Computed values

formula & symmetry & system & theory & calculated band-gap energy [eV] \\
\hline
Mg$_{3}$RuPd$_{2}$Sn$_{3}$ (10$\bar{1}$0) surface & P$\bar{6}$2m & 19.7 Å film & hybrid DFT (HSE06) & 0.00 \\